DFT results

crystal	space group	system	theory	remark	result
pristine Ru(0001)	-	reaction C6H17N2Si* + H2 → SiMe2(NMe2)2 + H* at a full inhibitor layer of bis(dimethylamino)dimethylsilane (bound by SiMe2(NMe2)2 → SiC6H17N2* + ½ H2; 1.9 per nm²), supercell area 1.57 nm², p_gas = 10 Pa	transition-state theory on r²SCAN+rVV10	this method missed its lab check on layers' densities and losses; the reference surface relaxed to a lower form	activation energy of the reaction from the adsorbed state, from the local Arrhenius slope at 250 °C 0.28 eV; log10 of the attempt frequency for reaction from the adsorbed state in s⁻¹ at 250 °C 12.0; log10 of the surface reaction rate constant relative to the adsorbed state, k in s⁻¹, T = 250 °C 9.3; log10 of the reverse rate constant in s⁻¹ at 250 °C 5.1; −kB d ln k_des/d(1/T) of the gaseous product at 250 °C 1.25 eV; log10 A (s⁻¹) for desorption of the gaseous product at 250 °C 21.3
C	Fd-3m	Cu on C's site, charge -1, spin 1, about C2v symmetry, nucleus: C with 3 C at 1.47 to 1.50 Å and 1 Cu at 1.77 Å, 1.77 Å from the atom with the most spin, mean of 2 alike	r²SCAN on HSE06 geometries	in a test radical the isotropic part was over 25% off the all-electron value	carbon-13 contact hyperfine coupling 8.52 MHz; axial component b of the carbon-13 hyperfine tensor (A∥ = a + 2b) 8.30 MHz